Computed values

MgCd$_{2}$Zn$_{2}$O$_{5}$ (magnesium cadmium zinc oxide) (P1), -3% biaxial strain in the (001) plane | r²SCAN | calculated minimum direct band gap 0.830 eV
RaO (P63/mmc) | GGA-PBEsol | calculated minimum direct band gap 2.181 eV